According to HISS, O_i near the m-HfO2(001)/a-SiO2 interface (site in a-SiO2 at 5.4 Å from interface no. 2, coordinated by 2 Si in the 0 state and by 2 Si in the -2 state) (remark: one site in one model; a metastable level in HSE06; the defect moves or rebonds away from this site; not converged with the cell's size; the same calculation in HSE06 missed its lab check) has a trap energy above the monoclinic HfO2 valence band, -1/-2 transition of 2.13 eV.